r2SCAN, averaged at 300 K run on BiGeAsO6 (P312) finished: ⟨mh*⟩ = 0.62 mₑ
r2SCAN meta-GGA run on Li8Pt4GaSb3 (P-43m) finished: calculated VBM–CBM gap = 0.00 eV
r2SCAN meta-GGA run on K2NaNbO4 (Amm2) finished: formation enthalpy = -2.21 eV atom⁻¹
HSE06 hybrid DFT run on CsBTeS (C2/m, no. 12) finished: calculated VBM–CBM gap = 2.39 eV